Calculations on La4B4Cl5 (C2/m) with r2SCAN yield a bulk modulus of 34 GPa.
Calculations on InTiMoO6 (P42nm) with r2SCAN+U yield a bulk modulus of 219 GPa.
With r2SCAN+rVV10, we obtain for Cu(NH3)2CO3 (P21/c) a bulk modulus of 30 GPa.
Calculations on FeCo7 (P4/mmm) with r2SCAN yield a bulk modulus of 205 GPa.
With r2SCAN, we obtain for BaCaAgAu (Amm2) a bulk modulus of 34 GPa.
With r2SCAN+rVV10, we obtain for AgAl2Te4 (P-42m) a bulk modulus of 35 GPa.
Calculations on MgRuCuGa (Pmmm) with r2SCAN yield a bulk modulus of 143 GPa.
Calculations on BaSr(SO3)2 (C2/c) with r2SCAN yield a bulk modulus of 48 GPa.
With r2SCAN, we obtain for Pd9In2Sb (P4/mmm) a bulk modulus of 162 GPa.
With r2SCAN, we obtain for RbSnIO6 (P6322) a bulk modulus of 53 GPa.
With r2SCAN, we obtain for Fe2Pt3Al (Cmmm) a bulk modulus of 212 GPa.
With r2SCAN, we obtain for Mg6PtAu2 (Immm) a bulk modulus of 64 GPa.
Calculations on Zr3IrGa5 (P-62m) with r2SCAN yield a bulk modulus of 138 GPa.
Calculations on Ba2Te2S5 (P-1) with r2SCAN+rVV10 yield a bulk modulus of 27 GPa.
Calculations on HfCu4Al (F-43m) with r2SCAN yield a bulk modulus of 155 GPa.
With r2SCAN, we obtain for Ba5Zn2In (I4/mcm) a bulk modulus of 18 GPa.
Calculations on Ta4MoC4 (I4/m) with r2SCAN yield a bulk modulus of 292 GPa.
Calculations on Ba2PdIn3 (Cm) with r2SCAN yield a bulk modulus of 35 GPa.
With r2SCAN, we obtain for Pd2CuGa6 (P-3m1) a bulk modulus of 105 GPa.
Calculations on Mg4Ni3Pd (R-3m) with r2SCAN yield a bulk modulus of 98 GPa.
With r2SCAN, we obtain for K2CeTeO6 (Fm-3m) a bulk modulus of 139 GPa.
Calculations on BaSi(PO4)2 (C2/m) with r2SCAN yield a bulk modulus of 90 GPa.
Calculations on YCo4Ge6 (I-42m) with r2SCAN yield a bulk modulus of 144 GPa.
With r2SCAN, we obtain for Sr2Mg5As3N2 (I4/mmm) a bulk modulus of 68 GPa.